1. Ba2F5(010) slab (Ibam), terminated by half a plane of F, with F and Ba beneath: DFT (r2SCAN) surface energy 0.47 J/m2
2. B19 NbPt(100) slab, NbPt-terminated, with NbPt beneath: DFT (r2SCAN) surface energy 2.28 J/m2
3. BaCdSbF(100) slab (P4/nmm), BaCdSbF-terminated, with BaCdSbF beneath: r²SCAN+rVV10 surface energy 0.72 J/m2
4. cubic ReO3 (Pm-3m), (111) surface, ending in half a plane of O over Re: DFT (r2SCAN) surface energy 0.87 J/m2